| compound | symmetry | system | method | work function [eV] |
|---|---|---|---|---|
| Cu2O3 | Fdd2 | (010) surface, 8.9 Å film | DFT-PBEsol | 6.68 |